According to r²SCAN, HfZr₂TiS₂O₆ (space group C2, No. 5) (remark: doubtful: the cell and its end members may not have kept one structure) has an energy of mixing from HfZr2TiO8 and HfZr2TiS8 in the C222 structure of 227.8 meV/atom.